Calculated properties

Crystal	Symmetry	System	Functional	Remark	Result
monoclinic HfO2	P21/c	W on Hf's site next to interstitial O, charge -1, spin 1/2, about C1 symmetry, nucleus: O with 1 W at 1.99 Å and 2 Hf at 2.07 to 2.14 Å, 1.99 Å from the atom with the most spin	r²SCAN on HSE06 geometries	-	quadrupolar coupling constant χ of oxygen-17 -3.24 MHz; spin density integrated over the atom's Voronoi cell 0.048 electrons
beta-Ga2O3	C2/m	nearest-neighbor Be_Ga–Vac_O pair, charge 0, spin 1/2, on the Ga site with 4 O at a mean 1.84 Å and the O site with 3 Ga at a mean 1.91 Å, about Cs symmetry, nucleus: O with 3 Ga at 1.83 to 1.93 Å, 1.93 Å from the atom with the most spin, mean of 2 alike	r²SCAN on HSE06 geometries	this charge is never the stable one	quadrupolar coupling constant χ of oxygen-17 6.71 MHz; spin density integrated over the atom's Voronoi cell 0.032 electrons
θ-Al2O3	C2/m	nearest-neighbor Ga_Al–Mg_Al pair, charge 0, spin 1/2, on the Al site with 4 O at a mean 1.77 Å and the Al site with 6 O at a mean 1.93 Å, about C1 symmetry, nucleus: O with 2 Al at 1.72 to 1.73 Å and 1 Mg at 1.96 Å, 2.87 Å from the atom with the most spin	r²SCAN on HSE06 geometries	HSE06, which gave the structure, may spread the hole too far	quadrupolar coupling constant χ of oxygen-17 2.32 MHz; spin density integrated over the atom's Voronoi cell 0.059 electrons
ZrSiO4	I4_1/amd	nearest-neighbor F_O–La_Zr pair, charge +1, spin 1/2, about C1 symmetry, nucleus: O with 1 Si at 1.66 Å and 2 Zr at 2.21 to 2.30 Å, 2.26 Å from the atom with the most spin	r²SCAN on HSE06 geometries	the defect's images may have set the spin's place; the sign means little, as η is near 1	quadrupolar coupling constant χ of oxygen-17 3.89 MHz
B1 MgO	-	nearest-neighbor Ti_Mg–Vac_Mg pair, charge +1, spin 1/2, about Cs symmetry, nucleus: O with 5 Mg at 2.01 to 2.05 Å, 3.05 Å from the atom with the most spin	r²SCAN on HSE06 geometries	HSE06, which gave the structure, may spread the hole too far	quadrupolar coupling constant χ of oxygen-17 0.88 MHz; spin density integrated over the atom's Voronoi cell 0.063 electrons
wurtzite ZnO	P63mc	Li on Zn's site next to Mg on Zn's site, charge 0, spin 1/2, about Cs symmetry, nucleus: O with 1 Li at 1.89 Å, 1 Mg at 1.93 Å and 2 Zn at 1.94 Å, 3.36 Å from the atom with the most spin	r²SCAN on HSE06 geometries	-	quadrupolar coupling constant χ of oxygen-17 2.99 MHz; spin density integrated over the atom's Voronoi cell 0.016 electrons
hafnon (HfSiO4)	-	nearest-neighbor Ti_Hf–H_i pair, charge 0, spin 1/2, about C1 symmetry, nucleus: O with 1 H at 0.98 Å, 1 Si at 1.69 Å, 1 Ti at 2.28 Å and 1 Hf at 2.44 Å, 2.28 Å from the atom with the most spin	r²SCAN on HSE06 geometries	-	quadrupolar coupling constant χ of oxygen-17 -6.03 MHz; spin density integrated over the atom's Voronoi cell 0.006 electrons
HfZrO4	Pc	nearest-neighbor Sc_Hf–Ta_Hf pair, polar orthorhombic phase, Hf and Zr in alternate (001) planes, charge +1, spin 1/2, about C1 symmetry, nucleus: O with 1 Sc at 2.16 Å, 1 Hf at 2.25 Å and 1 Zr at 2.27 Å, with the most spin	r²SCAN on HSE06 geometries	-	quadrupolar coupling constant χ of oxygen-17 -11.8 MHz; spin density integrated over the atom's Voronoi cell 0.703 electrons
quartz-type GeO2	-	nearest-neighbor F_O–Hf_Ge pair, charge 0, spin 1/2, about C1 symmetry, nucleus: O with 1 Ge at 1.73 Å and 1 Hf at 1.93 Å, 3.39 Å from the atom with the most spin	r²SCAN on HSE06 geometries	this charge is never the stable one	quadrupolar coupling constant χ of oxygen-17 -5.43 MHz; spin density integrated over the atom's Voronoi cell 0.026 electrons
C	Fd-3m	nearest-neighbor O_C–Sn_C pair, charge +1, spin 1/2, about Cs symmetry, nucleus: O with 2 C at 1.45 Å and 1 Sn at 1.88 Å, part of the defect, 2.09 Å from the atom with the most spin	r²SCAN on HSE06 geometries	-	quadrupolar coupling constant χ of oxygen-17 -10.5 MHz; spin density integrated over the atom's Voronoi cell 0.084 electrons
monoclinic ZrO2	P21/c	Hf on Zr's site next to Y on Zr's site, charge +1, spin 1, about C1 symmetry, nucleus: O with 2 Zr at 2.01 to 2.14 Å and 1 Y at 2.17 Å, 2.83 Å from the atom with the most spin	r²SCAN on HSE06 geometries	-	quadrupolar coupling constant χ of oxygen-17 -0.91 MHz; spin density integrated over the atom's Voronoi cell 0.056 electrons
low quartz (SiO2)	-	nearest-neighbor Ga_Si–Sn_Si pair, charge 0, spin 1/2, about C1 symmetry, nucleus: O with 1 Si at 1.60 Å and 1 Ga at 1.78 Å, 2.68 Å from the atom with the most spin	r²SCAN on HSE06 geometries	-	quadrupolar coupling constant χ of oxygen-17 -3.78 MHz; spin density integrated over the atom's Voronoi cell 0.118 electrons
hexagonal La2O3	P-3m1	Ni on La's site, charge +1, spin 2, about Cs symmetry, nucleus: O with 1 Ni at 1.87 Å and 3 La at 2.52 to 2.62 Å, 1.87 Å from the atom with the most spin	r²SCAN on HSE06 geometries	a lower, rearranged state exists	quadrupolar coupling constant χ of oxygen-17 -3.58 MHz; spin density integrated over the atom's Voronoi cell 0.264 electrons
C-type Y2O3	-	Hf_Y defect, charge 0, spin 1/2, on the Y site with 6 O at a mean 2.28 Å, about C1 symmetry, nucleus: O with 1 Hf at 2.06 Å and 3 Y at 2.30 to 2.37 Å, 2.37 Å from the atom with the most spin	r²SCAN on HSE06 geometries	-	quadrupolar coupling constant χ of oxygen-17 -1.01 MHz; spin density integrated over the atom's Voronoi cell 0.058 electrons